At the PBEsol level, Cl migration in bulk Ru (remark: the same calculation in r2SCAN missed its lab check) shows a migration barrier of the pair of substitutional Cl and a vacancy on Ru sites of 2.86 eV and a migration barrier of the Cl interstitial or interstitialcy of 0.96 eV.